Calculated properties

Formula & Space group & System & Functional & Remark & Result \\
\hline
chalcopyrite-type LiPN$_{2}$(110) surface & - & N-terminated, with LiP beneath & r2SCAN meta-GGA & - & outward relaxation of surface N atoms relative to the slab center 0.09 angstrom \\
RbSmMo$_{2}$O$_{8}$ & Pbcn, #60 & Ba on the Rb site & r2SCAN with HSE06 band edges & further charges may be stable; 4f levels left out & (0/1+) level relative to the valence band maximum 3.94 eV; (0/1+) level's depth below the conduction band minimum 1.17 eV \\
Mg$_{2}$Ru$_{5}$B$_{4}$ & Pbam, #55 & neutral B vacancy, site 4g at 0.04 0.59 0, B-rich & r2SCAN meta-GGA & - & formation energy E$_{f}$ 2.2 eV \\
dibarium silicide & Pnma, #62 & neutral Si vacancy, Si-rich & r2SCAN meta-GGA & - & formation energy of the unrelaxed defect 1.86 eV \\
Sc$_{5}$As$_{4}$Te(011) surface & Immm, #71 & terminated by half a plane of Te, with Sc beneath & r2SCAN meta-GGA & - & isotropic surface stress f (tensile positive) 1.0 N/m \\
Ca$_{2}$Pt$_{2}$Al(110) surface & C2/c, #15 & Ca-terminated, with Pt beneath & r2SCAN meta-GGA & - & outward relaxation of surface Ca atoms relative to the slab center -0.17 angstrom \\
Ba2SrCaSe4 & P2/m & (10-1) surface, ending in Se over BaSr, from the bulk band edges & HSE06 hybrid DFT & - & ionization energy 4.8 eV \\
monoclinic zirconia & P2$_{1}$/c, #14 & Ta–vacancy defect pair ($\mathrm{Ta_{Zr}}$–$\mathrm{V_{Zr}}$) & PBE0 & the host may rearrange around Ta_Zr–v_Zr(+1); the host may rearrange around Ta_Zr–v_Zr(0) & (0/1+) level relative to the valence band maximum 2.10 eV \\
uranyl hydroxide & Pbca, #61 & - & HSE06 hybrid DFT & - & theoretical monolayer band gap 4.91 eV \\
Ni$_{4}$Sn$_{3}$Sb(011) surface & Pmm2, #25 & Sn-terminated, with 2 Ni and Sb beneath & r2SCAN meta-GGA & - & work function Φ 4.5 eV \\
orthorhombic bismuth selenide(201) surface & - & Se-terminated, with Bi beneath & r2SCAN+rVV10 & - & γ$_{surf}$ 0.3 J/m^2 \\
double perovskite calcium magnesium tungstate & - & W vacancy & DD-RSH-CAM & further charges may be stable & (4-/2-) level relative to the valence band maximum 4.25 eV; (4-/2-) level's depth below the conduction band minimum 1.90 eV; (5-/4-) level relative to the valence band maximum 4.61 eV; (5-/4-) level's depth below the conduction band minimum 1.54 eV; (6-/5-) level relative to the valence band maximum 4.67 eV; (6-/5-) level's depth below the conduction band minimum 1.49 eV \\
SrLa$_{2}$Ta$_{2}$N$_{6}$(101) surface & I4/mmm, #139 & TaN-terminated, with N beneath & r2SCAN meta-GGA & - & theoretical band gap energy at the crystal face 0.35 eV \\
TbRh2B2C & No. 139 & (112)-oriented surface, B termination above TbRh2C & r2SCAN meta-GGA & - & work function Φ 4.3 eV \\
low-temperature Ru$_{2}$Ge$_{3}$(100) surface & - & terminated by half a plane of Ge, with Ge and 2 Ru beneath and, on the other side, terminated by half a plane of Ge, with Ge and Ru beneath & r2SCAN meta-GGA & - & surface energy averaged over both terminations 1.97 J/m^2; isotropic part of the mean tensile surface stress 1.6 N/m \\
SrThBr$_{6}$ & Pmma, #51 & Y on the Th site & r2SCAN+rVV10 with HSE06 band edges & further charges may be stable & (1-/0) level relative to the valence band maximum 0.90 eV; (1-/0) level's depth below the conduction band minimum 2.91 eV \\
aluminum tungstate & Pbcn, #60 & - & r2SCAN meta-GGA & - & volume per atom 15 Å^3/atom \\
ZrCuSn & Pnma & neutral Sn vacancy, Sn-rich & r2SCAN meta-GGA & ends as Cu on Sn's site beside a vacancy of Cu & formation energy E$_{f}$ 1.7 eV \\
GeS2 & I-42d & P on S's site & r2SCAN with HSE06 band edges & - & no. of unpaired e⁻ (charge +3) 0.00; no. of unpaired e⁻ (charge +1) 0.00; no. of unpaired e⁻ (charge 0) 1; no. of unpaired e⁻ (charge -1) 0.00 \\
Si$_{2}$Te & Cmcm, #63 & - & r2SCAN+rVV10 & - & exfoliation energy (E$_{exf}$) 20.0 meV/Å²; E$_{exf}$ 51 meV atom⁻¹; work function W of the 2D sheet 4.15 eV; overall nucleus-to-nucleus thickness of the 2D sheet 7.26 angstrom; interlayer distance in the bulk crystal 10.21 angstrom \\
Zn$_{4}$(P$_{2}$S$_{6}$)$_{3}$(001) surface & C2/m, #12 & terminated by 3 S, with 2 S beneath & r2SCAN+rVV10 & - & cleavage energy 15.8 meV/Å²; isotropic surface stress f (tensile positive) 0.0 N/m \\
titanium trialuminide & I4/mmm, #139 & dilute Nb impurity & r2SCAN meta-GGA & it replaces Ti & enthalpy of solution at saturation 0.03 eV; volume difference relative to the pure host 0.5 Å³ per solute atom \\
CaPt2Si2 & P4/nmm & (101) surface, ending in PtSi over PtSi and PtSi & r2SCAN meta-GGA & - & work function Φ 5.0 eV \\
Cu2MgO4 & I41/a & Cu vacancy & HSE06 hybrid DFT & - & (1+/2+) level relative to the valence band maximum 1.03 eV; (1+/2+) level's depth below the conduction band minimum 1.09 eV; (0/1+) level relative to the valence band maximum 1.32 eV; (0/1+) level's depth below the conduction band minimum 0.80 eV \\